DFT results

Calculations on monoclinic YAl3O6 (C2/c, no. 15) with hybrid DFT (HSE06) yield a calculated band gap of 6.25 eV.